| formula | space group | method | modulus of rigidity (G) [GPa] | Young's modulus [GPa] |
|---|---|---|---|---|
| In5S5Cl | P21/m, monoclinic | r²SCAN | 19 | 49 |
| ScInS3 | I41/amd, tetragonal | r2SCAN+rVV10 | 24 | 64 |
| SrPd2Ag3 | P6/mmm | r²SCAN | 37 | 98 |
| V3Fe | Pm-3n, cubic | r²SCAN | 89 | 229 |
| Ba3V4O13 | C2/c, monoclinic | r²SCAN | 15 | 41 |
| DyNiZn | P-62m, hexagonal | r²SCAN | 34 | 91 |
| K2MnV4O12 | P21/c, monoclinic | r2SCAN+U | 20 | 49 |
| ErCrO4 | I41/amd, tetragonal | r2SCAN+U | 55 | 146 |
| Cs2MgInBr6 | Fm-3m, cubic | r2SCAN+rVV10 | 15 | 39 |
| AlNb3N4 | Pm-3m, cubic | r²SCAN | 66 | 183 |
| ScHf2NbCo8 | R3m, rhombohedral | r²SCAN | 80 | 209 |
| Fe6BC | Pmc21, orthorhombic | r²SCAN | 54 | 149 |
| RbBaMnO4 | Pnma, orthorhombic | r2SCAN+U | 25 | 64 |
| AgAl3As2Te2 | P-4m2, tetragonal | r2SCAN+rVV10 | 25 | 66 |
| YScSe3 | Pnma, orthorhombic | r²SCAN | 32 | 84 |
| CdGa4As4S | R3m | r2SCAN+rVV10 | 40 | 100 |
| ScTiSn | I4/mmm, tetragonal | r²SCAN | 40 | 104 |
| B2 CaPd | - | r²SCAN | 23 | 61 |
| Hg3WO6 | P-1, triclinic | r2SCAN+rVV10 | 21 | 56 |
| Cu2HgSiSeS3 | Cm, monoclinic | r²SCAN | 29 | 77 |
| PtSbTe | P213, cubic | r²SCAN | 44 | 114 |
| LuIr2 | Fd-3m, cubic | r²SCAN | 101 | 264 |
| ScPtGa | Pnma | r²SCAN | 39 | 106 |
| Magnéli phase V5O9 | P-1, triclinic | r2SCAN+U | 91 | 236 |